r2SCAN+rVV10//rev-vdW-DF2 predicts that CF3C(O)CO_ads on rhodium (211) (remark: the same calculation in rev-vdW-DF2 missed its lab check; the slab's lower magnetic state isn't used) has a formation energy w.r.t. H2O(g) + CH4(g) + HF(g) + H2(g) of 5.31 eV.
DD-PBE0 on HSE06 geometries gives a vacancy of O next to a vacancy of Sn in rutile SnO2 (P42/mnm) (charge -1, spin 1/2, about C1 symmetry, nucleus: Sn with 6 O at 1.97 to 2.10 Å, 5.04 Å from the atom with the most spin) a Voronoi spin population of the atom of 0.000 electrons.
a mean-field microkinetic model on RPBE//rev-vdW-DF2 (worse than guessing on published processes) predicts that Mo thermal ALD on Mo(110) with a MoCp2H2–O2–CH3OH pulsing sequence (doses: 10 Pa for 2 s then 100 Pa for 10 s then 100 Pa for 10 s, with 5 s purges) (remark: this model missed its lab check; the model has no sink for the precursor's carbon, so any that stays limits growth; saturation is unsure, as dense layers rebuild the surface) has a minimum ALD-window substrate temperature (50–400 °C scanned) of 125 °C.
r2SCAN+rVV10 predicts that Ga/Nb co-doped orthorhombic Pbcn Hf0.5Zr0.5O2 with 12.5% Ga and 12.5% Nb on the cation sites (unstressed, disorder represented by a single Hf12Zr12Ga4Nb4O64 quasirandom cell) has an effective coordination number around Ga of 5.5, an average bond length of Ga of 1.999 Å, an effective coordination number around Hf of 5.7, an average bond length of Hf of 2.074 Å, an effective coordination number around Zr of 5.7 and an average bond length of Zr of 2.088 Å.
scalar-relativistic r2SCAN predicts that a two-atom system of uncharged Cs and Ta in free space (spin-polarized (unrestricted), lowest state found) has a ⟨S^2⟩ at 2.6 Å separation of 6.04 and a ⟨S^2⟩ at 2.8 Å separation of 6.05.
binary-encounter-Bethe (BEB) theory on Hartree-Fock orbitals with an ωB97M-V threshold gives gaseous Ru(C4H6) (name: (butadiene)ruthenium) (remark: not checked against measurements; Hartree-Fock's electronic state may differ from DFT's) a total ionization cross section at an incident electron energy of 8 eV of 0.404 Å², a total ionization cross section at an incident electron energy of 10 eV of 1.25 Å², a total ionization cross section at an incident electron energy of 12 eV of 2.66 Å², a total ionization cross section at an incident electron energy of 15 eV of 4.87 Å², a total ionization cross section at an incident electron energy of 20 eV of 8.46 Å² and a total ionization cross section at an incident electron energy of 30 eV of 13.3 Å².
r2SCAN predicts that an O atom (bonded to 2 In and 1 Ga; to 2 In, 1 Ga and 1 Zn without the defect; 2.83 Å from the defect) at an O vacancy (charge 0; the missing O was bonded to 1 In, 1 Ga and 2 Zn; nearest metals In at 1.7 Å, Ga at 1.7 Å, Zn at 2.4 Å, Zn at 2.8 Å and In at 3.6 Å) in am-InGaZnO4 (remark: such values missed their lab check; a learned potential made the glass; the sign means little, as η is near 1) has a ¹⁷O quadrupolar coupling constant C_Q of 3.66 MHz and an EFG asymmetry parameter η of 0.96.
r2SCAN-D4//ωB97X-D3(BJ) gives gaseous SeO3 (name: selenium trioxide) (remark: not checked against measurements) an adiabatic ionization energy (AIE) of 12.22 eV, an electron affinity (vertical) of 1.54 eV and a first VDE of the corresponding monoanion of 4.06 eV.
HSE06 predicts that Sn_i in zircon-type hafnium silicate (ground-state configuration along the migration path) (remark: a rival form or path lies close; not checked against measurements) has a lowest principal value of the defect elastic dipole, q = +4, Fermi energy at the valence-band maximum (expansion positive) of 20.0 eV, an elastic dipole tensor, middle principal component, q = +4, E_F at VBM, positive if the defect expands the lattice of 29.8 eV and a maximum eigenvalue of the elastic dipole tensor P_ij for q = +4 and E_F = E_VBM (positive = expansive) of 37.0 eV.
r2SCAN+rVV10 predicts that Mo(CO)6 adsorbed on a full inhibitor layer of acetic acid (bound by AcOH → C2H3O2* + ½ H2; 7.4 per nm²), less one molecule per cell, on clean W(110) surface (supercell area of 1.48 nm²) (remark: not checked against measurements) has a non-dissociative adsorption energy (negative if bound) of -0.37 eV.
optB88-vdW//rev-vdW-DF2 gives the reaction SiBrI3* → SiI3* + Br* on Si-terminated tetragonal MoSi2(112) (remark: the same calculation in rev-vdW-DF2 missed its lab check) a forward barrier E_a,fwd, referenced to the adsorbed reactant of 0.21 eV and a transition-state energy referenced to the vapour-phase reactant of -0.74 eV.
DD-PBE0 on HSE06 geometries predicts that As on Si's site next to O on C's site in 4H-SiC (P63mc) (4H polytype, charge +2, spin 1/2, on the hexagonal site of C and the quasi-cubic site of Si, about Cs symmetry, nucleus: Si with 4 C at 1.87 to 1.89 Å, 2.98 Å from the atom with the most spin) (remark: the isotropic part lacks core polarization) has a ²⁹Si isotropic hf coupling (A_xx + A_yy + A_zz)/3 of -20.7 MHz and a silicon-29 dipolar hyperfine coupling constant (A∥ − A_iso)/2 of -3.21 MHz.
harmonic transition-state theory on RPBE//rev-vdW-DF2 predicts that the elementary step CH2CH* + O* → C2H2* + OH* on Cu(111) has a log₁₀(k_1/s⁻¹), forward step, per site with θ = 1 for each adsorbed reactant, T = 200 °C of 4.5, a log₁₀(k_1/s⁻¹), forward step, per site with θ = 1 for each adsorbed reactant, T = 300 °C of 5.9, a log₁₀(k_1/s⁻¹), forward step, per site with θ = 1 for each adsorbed reactant, T = 400 °C of 7.0 and a log10 of the reverse rate constant in s⁻¹ at 300 °C, per site at unit coverages of 2.2.
RPBE on rescaled r2SCAN geometries gives an isolated 1.26 nm thick (100) slab of nickel disilicide (Fm-3m) (9-atomic-layer slab, Si termination on both surfaces, 300 K, current ∥ [011]) (remark: not checked against measurements) a ballistic conductance per unit width for a Fermi level shift of -0.2 eV of 11.5 G₀/nm, a ballistic conductance per unit width for a Fermi level shift of -0.1 eV of 12.0 G₀/nm, a ballistic conductance per unit width for a Fermi level shift of +0.1 eV of 12.4 G₀/nm and a ballistic conductance per unit width for a Fermi level shift of +0.2 eV of 12.1 G₀/nm.
RPBE ΔSCF on r2SCAN+rVV10 geometries predicts that an F atom (bonded to Mo, and to Al of the surface; F-Mo 2.21 Å, F-surface Al 1.78 Å; one of 2 alike) of intact adsorbed MoF6 on bare NiAl(110) (coverage 1.08 per nm²) (remark: its lab check passed, but had no case like this; partly dissociated, with a bond stretched by over 18%) has a F 1s binding energy (referenced to the Fermi level, calibrated to one measured line) of 684.52 eV.
PBEsol on HSE06 geometries predicts that Ga_As in zinc-blende gallium arsenide (F-43m) (charge +1, spin 3/2, about Td symmetry, nucleus: As with 4 Ga at 2.45 to 2.46 Å, 6.94 Å from the atom with the most spin, mean of 12 alike) (remark: the ground state is unsure) has a ⁷⁵As NQCC of -1.53 MHz and a Voronoi spin population of the atom of 0.005 electrons.
transition-state theory on RPBE predicts that a Mo monomer on Co(10-10) (remark: the same calculation in r2SCAN+rVV10 missed its lab check on barriers; functionals disagree on its spin; the prefactor is assumed, and may be tenfold off) has a Γ_ex per path for adatom exchange with a surface atom at 25 °C of 0.0045 s⁻¹, a Γ_ex per path for adatom exchange with a surface atom at 100 °C of 4.8 s⁻¹, a Γ_ex per path for adatom exchange with a surface atom at 250 °C of 14000 s⁻¹ and a Γ_ex per path for adatom exchange with a surface atom at 400 °C of 1.1e+06 s⁻¹.
r2SCAN gives Zr2Ni2Sn (P4/mbm) (at the r2SCAN equilibrium geometry) an a-axis ρ₀λ figure of merit in the constant-mean-free-path approximation of 36.1 ×10⁻¹⁶ Ω m², a ρ₀λ product along c (constant mean free path approximation) of 8.04 ×10⁻¹⁶ Ω m² and a constant-mean-free-path ρλ (harmonic mean over the three principal axes) of 16.7 ×10⁻¹⁶ Ω m².
r2SCAN+rVV10 predicts that SiMe3(NHSiMe3) adsorbed on bare Si0.5Ge0.5(100), with buckled dimers (p(2×2)) (coverage 0.82 per nm², intact) (remark: one random arrangement of the alloy) has an adsorbate net charge from Bader analysis of -0.07 e and an adsorption-induced vacuum level shift of -1.39 eV.
optB88-vdW//rev-vdW-DF2 predicts that Si(CH3)3(OC(CF3)(CHC(CF3)(O))) adsorbed on Ru(0001) (remark: the same calculation in rev-vdW-DF2 missed its lab check) has an adsorption energy (negative values indicate binding) of -2.83 eV and a formation energy referenced to gas-phase CH4, SiH4, H2O, HF and H2 of 6.74 eV.
r2SCAN-D4//ωB97X-D3(BJ) gives gaseous Cu(acac)(C2H4) (name: (acetylacetonato)(ethylene)copper) (remark: not checked against measurements) an adiabatic ionization energy (AIE) of 7.77 eV.
PBEsol gives the Σ17 (530) symmetric tilt GB about [001] in CsCl-type RhAl (remark: not checked against measurements) a W_sep of 3.14 J m⁻².
rev-vdW-DF2//r2SCAN+rVV10 predicts that the reaction Ga* + 3 F* + SiI4(g) → Ga vacancy + GaF2I(g) + SiFI3(g) at a top Ga atom (originally bonded to 5 F) on GaF3(01-12), fivefold site (cell area 2.01 nm²) (remark: r2SCAN+rVV10 missed its lab check on which materials etch) has an overall reaction energy per removed atom of 2.60 eV.
PBEsol + dilute-defect thermodynamics predicts that V_Si in rhodium silicide (P213) (remark: the same calculation in r2SCAN missed its lab check on diffusion in compounds) has an effective defect formation energy E_f,eff from the local Arrhenius slope of concentration at 300 °C, stoichiometric compound of 1.32 eV, an apparent defect formation energy at 300 °C, 0.2 at.% excess Rh of 0.32 eV and an apparent defect formation energy at 300 °C, 0.2 at.% excess Si of 2.63 eV.
r2SCAN+rVV10//rev-vdW-DF2 gives the elementary step CH3NC(CH3)NC* + O* → CH2NC(CH3)NC* + OH* on Ir(111) (remark: not checked against measurements) a ΔE_rxn (species adsorbed separately) of -0.19 eV.
ωB97M-V//ωB97X-D3(BJ) predicts that gaseous OCH3 (name: methoxy radical) has an O 2p weight in the hole orbital created by vertical ionization of 80 %, a H 1s weight in the hole orbital created by vertical ionization of 15 %, a C 2p weight in the hole orbital created by vertical ionization of 4 % and a r.m.s. radius of the orbital that loses an electron on vertical ionisation of 1.2 Å.
DD-r2SCAN predicts that Hf_i in monoclinic hafnium oxide (P21/c) (spin-polarized, total moment 1 μB at charge state +1 and 0 μB at charge state 0, not the lowest-energy structure but a metastable one at charge state +1) (remark: the host also self-traps holes; such values missed their lab check) has an E_em^vert (h⁺ capture, initial q = 0) of 4.43 eV and a vertical absorption energy for exciting a valence band electron to the defect at charge +1 of 5.97 eV.
rev-vdW-DF2//r2SCAN+rVV10 gives the reaction [CH3O]* + Hf(NMe2)4 → NMe2* + [CH3O]Hf(NMe2)3 (Hf(NMe2)4 = tetrakis(dimethylamido)hafnium) at a full inhibitor layer of trimethoxy(propyl)silane (bound by Si(nPr)(OMe)3 → SiC5H13O2* + CH3O*; 1.7 per nm²) on clean (100)-oriented TiN surface (supercell area of 1.78 nm²) (remark: not checked against measurements; other bonds change too) a reaction energy to the adsorbed products, relative to the separated reactants of -0.26 eV.
PBE0-D3(BJ) gives gaseous AlMeCl2(OH2) a permanent electric dipole moment of 4.06 D, an energy of the highest-lying occupied molecular orbital of -8.22 eV, a calculated H-L gap of 7.13 eV, a ZPVE of 169.5 kJ mol⁻¹, an absolute entropy at 298 K (standard state) of 384 J/(mol K) and a harmonic vibrational frequency of the most intense IR band of 552 cm⁻¹.
r2SCAN gives a Ga atom (bonded to 5 O; to 4 O without the defect; 3.97 Å from the defect) at an O vacancy holding one H (charge -1; as H on metal; the missing O was bonded to 3 Ga; nearest metals Ga at 1.1 Å, Ga at 1.6 Å, Ga at 2.5 Å, Ga at 3.1 Å and Ga at 3.4 Å) in am-Ga2O3 (remark: not checked against measurements; a learned potential made the glass; metals trap two of the electrons, and in HSE06 such forms are almost never as stable as charge +1; without the cell's charged background, about 0.2 eV higher per unit of positive charge; with the core hole its sign may differ) an initial-state chemical shift of the Ga 1s binding energy from its mean in the defect-free film of -0.18 eV and a Ga 1s binding energy shift without final-state effects, relative to the same atom in the absence of the defect of -0.12 eV.
HSE06 on r2SCAN+rVV10 geometries predicts that Hf0.5Zr0.5O2 in the polar orthorhombic Pca2_1 structure with Al replacing 6.25% and Si replacing 3.12% of the cations, charge-balanced by vacancies on 1.56% of the O sites (stress-free cell, one SQS of composition Zr15Hf14Al2SiO63, uniform +P to -P reversal, polar ↔ spacer layers) (remark: the polar phase is strongly distorted) has a calculated VBM–CBM gap (at the transition state) of 5.17 eV.
r2SCAN ΔSCF gives the (C_S + F_S) complex in molybdenite (molybdenum disulfide) (P63/mmc) (2H polytype, at the measured lattice, charge -1, atom: C with 3 Mo at 1.94 to 1.99 Å and 1 F at 2.51 Å, part of the defect) (remark: such values missed their lab check) a C 1s XPS chemical shift vs. C on the S site (q = -2) of 0.78 eV, an initial-state term of ΔE_B(C 1s) (reference: C on the S site, defect charge -2) of 0.60 eV and a final-state screening term in ΔE_B(C 1s) relative to C_S(q = -2) of 0.18 eV.